| Crystal | Symmetry | Case | Theory | Average distance d_avg from S to the 4 nearest atoms [angstrom] |
|---|---|---|---|---|
| MgCdSeS | I212121 | 1 + 1 superlattice | GGA-PBEsol | 2.501 |